Simulation summary

With PBE, we obtain for ordered TiNbSi1.25Ge0.75 (Pm) (+1.5% strain along [100], no Poisson relaxation) a density of states within about 0.4 eV of the Fermi level of 0.558 states/eV per atom. Calculations on NbSnReWS8 (Pmm2) with r2SCAN+rVV10 yield a density of states within about 0.4 eV of the Fermi level of 0.324 states/eV per atom. Calculations on Sb2Ba2CuO6 (I4/mmm) with r2SCAN yield a density of states within about 0.4 eV of the Fermi level of 0.126 states/eV per atom. With r2SCAN, we obtain for ZrTiN2 (Cmmm) (+1% biaxial strain in the (010) plane, other dimensions held) a density of states within about 0.4 eV of the Fermi level of 0.395 states/eV per atom, an energy relative to the unstrained cell of 3.866 meV/atom and a mean in-plane stress, positive in tension of 6.028 GPa. With r2SCAN, we obtain for NbWAl10 (P312) (+2% biaxial strain in the (0001) plane) (remark: doubtful) a density of states within about 0.4 eV of the Fermi level of 0.279 states/eV per atom. Calculations on HfTaSi2O8 (C2/m) (-2.25% biaxial strain in the (100) plane, other dimensions held) with PBE+D3(BJ) (remark: doubtful) yield a density of states within about 0.4 eV of the Fermi level of 0.080 states/eV per atom. Calculations on Ta2W3Ge2Si8 (Fmm2) with optB88-vdW yield a density of states within about 0.4 eV of the Fermi level of 0.258 states/eV per atom. With LDA, we obtain for CuIn2O4 (Fd-3m) a density of states within about 0.4 eV of the Fermi level of 0.457 states/eV per atom, a spin polarisation near the Fermi level of -91.36 % and a largest spin moment on one atom of 0.592 μB. With r2SCAN+rVV10, we obtain for Cr2WMoN4 (P-3m1) (P3m1 order with 18% unlike pairs) a density of states within about 0.4 eV of the Fermi level of 0.628 states/eV per atom. With r2SCAN, we obtain for HfMoV2S8 (P2/m) a density of states within about 0.4 eV of the Fermi level of 0.616 states/eV per atom. Calculations on GaSiGe2 (P1) (P1 order with 62% unlike pairs) with LDA (remark: doubtful) yield a density of states within about 0.4 eV of the Fermi level of 0.343 states/eV per atom. Calculations on CoAg (P-6m2) (spins alternating (10-10) planes) with revPBE yield a density of states within about 0.4 eV of the Fermi level of 1.446 states/eV per atom, a largest spin moment on one atom of 1.795 μB and an energy relative to the ferromagnetic start of 193.2 meV per Co atom.